An O atom (bonded to 3 Ga; 2.96 Å from the defect) at an O vacancy (charge 0; the missing O was bonded to 2 Ga and 1 Zn; nearest metals Ga at 1.7 Å, Zn at 1.7 Å, Ga at 2.4 Å, Ga at 3.2 Å and Ga at 3.5 Å) in amorphous GaZnO_x (Ga/Zn = 2/1) was studied in DFT-r2SCAN (remark: such values missed their lab check; a learned potential made the glass), where its ¹⁷O QCC (C_Q) equals 5.42 MHz and its η (EFG) equals 0.24.
Within DFT-r2SCAN, an O atom (bonded to 1 In and 3 Zn; 3.44 Å from the defect) at an O vacancy (charge 0; the missing O was bonded to 2 In and 1 Ga; nearest metals In at 1.6 Å, Ga at 1.7 Å, In at 2.4 Å, Zn at 3.3 Å and In at 3.6 Å) in amorphous In-Ga-Zn-O (In:Ga:Zn = 5:1:6) (remark: such values missed their lab check; a learned potential made the glass; it may ionize in a larger cell) is found to have a ¹⁷O QCC (C_Q) of -3.32 MHz and a η (EFG) of 0.76.
An O atom (bonded to 1 In and 2 Ga; 2.90 Å from the defect) at an O vacancy with one H 2.5 Å away (charge +1; as H on metal; the missing O was bonded to 3 Ga; the metals nearest to the vacant site are Ga at 1.8 Å, Ga at 2.2 Å, Ga at 2.3 Å, Zn at 2.8 Å and Ga at 3.1 Å) in amorphous In-Ga-Zn-O (In:Ga:Zn = 1:4:1) was studied in DFT-r2SCAN (remark: such values missed their lab check; a learned potential made the glass), where its ¹⁷O QCC (C_Q) equals -5.22 MHz and its η (EFG) equals 0.82.
An O atom (bonded to 2 In and 2 Zn; 3.01 Å from the defect) at an O vacancy with one H 3.9 Å away (charge -1; as H on metal; the missing O was bonded to 2 In and 1 Ga; the metals nearest to the vacant site are In at 1.6 Å, In at 2.0 Å, In at 2.9 Å, In at 3.5 Å and Ga at 3.5 Å) in low-density a-InGaZnO4 (ρ = 5.24 g/cm³) was studied in DFT-r2SCAN (remark: such values missed their lab check; a learned potential made the glass; metals trap two of the electrons, and in HSE06 such forms are almost never as stable as charge +1), where its ¹⁷O QCC (C_Q) equals 3.73 MHz and its η (EFG) equals 0.56.
An O atom (bonded to 4 In; 3.80 Å from the defect) at interstitial H (charge +1; as a hydroxyl; nearest metals In at 2.6 Å, In at 2.6 Å, In at 2.9 Å, In at 3.4 Å and In at 3.5 Å) in amorphous InZnO_x (In/Zn = 2/1) was studied in HSE06 on r2SCAN geometries (remark: such values missed their lab check; a learned potential made the glass), where its ¹⁷O QCC (C_Q) equals -0.52 MHz.
An O atom (bonded to 2 In and 2 Zn; 3.58 Å from the defect) at an O vacancy holding two H (charge +2; as one H on metal and a hydroxyl; the missing O was bonded to 1 In and 3 Zn; nearest metals Zn at 1.9 Å, Zn at 2.0 Å, In at 2.2 Å, Zn at 2.2 Å and Zn at 2.8 Å) in amorphous In-Zn oxide (In:Zn = 1:2) was studied in DFT-r2SCAN (remark: such values missed their lab check; a learned potential made the glass), where its ¹⁷O QCC (C_Q) equals -2.97 MHz and its η (EFG) equals 0.62.
An O atom (bonded to 2 In and 2 Zn; 3.96 Å from the defect) at interstitial H (charge +1; as a hydroxyl; nearest metals Zn at 2.3 Å, Zn at 2.3 Å, Zn at 2.6 Å, Zn at 2.9 Å and In at 3.0 Å) in amorphous In-Zn oxide (In:Zn = 1:1) was studied in HSE06 on r2SCAN geometries (remark: such values missed their lab check; a learned potential made the glass), where its ¹⁷O QCC (C_Q) equals 2.64 MHz.
An O atom (bonded to 1 In, 1 Ga and 1 Zn; 3.43 Å from the defect) at an O vacancy holding one H (charge -1; as H on metal; the missing O was bonded to 2 In and 1 Ga; nearest metals Zn at 1.6 Å, Ga at 1.7 Å, In at 2.3 Å, In at 2.5 Å and In at 3.7 Å) in amorphous In-Ga-Zn oxide (In:Ga:Zn = 1:2:1) was studied in LAK on r2SCAN geometries (remark: such values missed their lab check; a learned potential made the glass; metals trap two of the electrons, and in HSE06 such forms are almost never as stable as charge +1), where its ¹⁷O QCC (C_Q) equals 4.51 MHz.